Calculated properties

RbAuS2 in Cmcm by MACE-MPA-0 (machine-learned potential) (remark: doubtful: it relaxed to a cell whose proportions differ from the given one's by over 8%) → V/N 36 A^3/atom
ZrTiFe2Ir2Si2 in P-4m2 by PET-OMat-S (machine-learned potential) → V/N 14 A^3/atom